Computed values

[r²SCAN+rVV10] amorphous TiSi2O6, one NO molecule, at one cell's bottleneck, in a ring of 3 Ti, 4 Si and 7 O atoms, centred 2.12 Å from the nearest atom of the undisturbed glass, closest contact O to O 2.47 Å, at the transition state (remark: a learned potential made the glass; the search can miss sites where the gas takes an electron or reacts; the top is approximate, as no saddle converged): sum of the net Bader charges of the molecule's atoms = -0.02 e, proportion of the isolated molecule's spin that remains localised on it = 0.96, molecular bond length d = 1.164 angstrom, maximum displacement magnitude among the glass matrix atoms = 0.34 angstrom, energy cost of deforming the glass = 0.34 eV
[r²SCAN+rVV10] organosilicate glass (SiCOH) with one methyl group to each Si (modelled as Si22C22O33H66), one NO molecule, at one cell's lowest site, centred 2.72 Å from the nearest atom of the undisturbed glass, closest contact O to H 2.57 Å, at rest (remark: the glass is a bond-switching model; the search can miss sites where the gas takes an electron or reacts): sum of the net Bader charges of the molecule's atoms = -0.03 e, proportion of the isolated molecule's spin that remains localised on it = 0.99, molecular bond length d = 1.167 angstrom, maximum displacement magnitude among the glass matrix atoms = 0.35 angstrom, energy cost of deforming the glass = 0.02 eV